DFT results

According to B3LYP, of the electrons alone, at long wavelengths, Ti3SnO8 (titanium tin oxide) (#12) has a double refraction of 0.372 and a n of 1.997. According to r2SCAN+rVV10, Rb2As3 (rubidium arsenide) (#69) has an atomic volume of 34.5 A^3/atom. According to r2SCAN+rVV10, the (100) face of HfSnS3 (hafnium tin sulfide) (#14) has a surface energy per unit area of 0.32 J m⁻². According to r2SCAN+rVV10, the (10-11) surface of Pb3Bi3InTe8 (R-3m) has a surface energy per unit area of 0.28 J m⁻².